Calculated properties

Calculations on a neutral missing gallium atom (v(Ga)) in ordered NaGaS₀.₅Se₁.₅ (space group No. 5) (48-atom cell, μi = μi(pure element)) with PBEsol+D3 (remark: doubtful: it includes the strain energy of another functional's geometry) yield a ΔEf of 3.7 eV. With DFT (r2SCAN), we obtain for a neutral titanium-on-cobalt antisite (Ti(Co)) in Ti₅Co₃ (space group No. 193) (Co-rich limit, 32-atom supercell) a ΔEf of 1.8 eV. Calculations on a neutral Sb vacancy in In5P3Sb2 (space group C2) (30-atom cell, from the pure elements) with r²SCAN+SOC (remark: doubtful: it includes the strain energy of another functional's geometry) yield a ΔEf of 2.7 eV. Calculations on a neutral Xe interstitial in MgHfO3 (space group R-3) (70-atom cell, from the pure elements) with AM05 (remark: doubtful: it includes the strain energy of another functional's geometry) yield a ΔEf of 10.0 eV. With DFT-PBEsol, we obtain for a neutral indium self-interstitial (Inᵢ) in CsK₂InCl₆ (space group No. 146) (40-atom cell, μi = μi(pure element)) a ΔEf of 1.1 eV. Calculations on a neutral phosphorus self-interstitial (Pᵢ) in CsMg₄PAs₂ (space group No. 123) (32-atom cell, μi = μi(pure element)) with DFT-PBEsol yield a ΔEf of 1.6 eV. Calculations on a neutral missing nickel atom (v(Ni)) (site 2 of 3) in Ca₂MnNi₄As₃ (space group No. 115) (30-atom cell, μi = μi(pure element)) with r²SCAN+rVV10 (remark: not the ground state; doubtful: it includes the strain energy of another functional's geometry) yield a ΔEf of 0.6 eV. With DFT (r2SCAN), we obtain for a neutral Cd interstitial in Cd5HgS3Se3 (space group P3m1) (36-atom cell, from the pure elements) a ΔEf of 0.7 eV. With SCAN+rVV10, we obtain for a neutral missing nickel atom (v(Ni)) in HfNiGe (space group No. 216) (24-atom cell, μi = μi(pure element)) (remark: doubtful: it includes the strain energy of another functional's geometry) a ΔEf of 2.2 eV. With DFT (r2SCAN), we obtain for a neutral missing molybdenum atom (v(Mo)) in Mo₄Cr₅ (space group No. 139) (Mo-rich limit, 27-atom supercell) a ΔEf of 3.0 eV. Calculations on a neutral missing antimony atom (v(Sb)) in Rh₂Sb (space group No. 62) (Rh-rich limit, 24-atom supercell) with PET-MAD-S 1.6 (machine-learned potential) yield a ΔEf of 2.4 eV. Calculations on a neutral Hf vacancy in HfIr2In (space group I4/mmm) (32-atom cell, from the pure elements) with DFT (r2SCAN) yield a ΔEf of 4.8 eV. Calculations on a neutral Cd vacancy (site 2 of 5) in Cd5ZnS3Se3 (space group Cm) (24-atom cell, from the pure elements) with DFT-PBEsol (remark: doubtful) yield a ΔEf of 3.4 eV. With BEEF-vdW, we obtain for a neutral missing phosphorus atom (v(P)) (site 2 of 4) in ordered In₀.₄Ga₀.₆P₀.₈Sb₀.₂ (space group No. 1) (30-atom cell, μi = μi(pure element)) (remark: doubtful: it includes the strain energy of another functional's geometry) a ΔEf of 2.4 eV. Calculations on a neutral S interstitial in MgZn2S3 (space group I-4m2) (30-atom cell, from the pure elements) with DFT (LDA) (remark: doubtful: it includes the strain energy of another functional's geometry) yield a ΔEf of 0.8 eV. With MACE-MPA-0 (machine-learned potential), we obtain for a neutral missing thallium atom (v(Tl)) (8-fold site) in Pd₃Tl₂Se₂ (space group No. 166) (28-atom cell, μi = μi(pure element)) a ΔEf of 1.5 eV.